{"compound": "KHS", "space_group": "P1", "method": "DFT-HSE06", "V/N [Å^3/atom]": 21.9}
{"compound": "Ra3BaO4", "space_group": "Cmmm", "method": "optB86b-vdW", "heat of formation [eV/atom]": -2.62}
{"compound": "Ca2PdZn2", "space_group": "C2/m", "method": "DFT (LDA)", "density of electronic states g(E) within roughly 0.4 eV on either side of the Fermi level [states/eV per atom]": 0.531}
{"compound": "CaMg6Y", "space_group": "P4/mmm", "method": "DFT-r2SCAN", "bulk resistivity at room temperature [uOhm cm]": 16.1}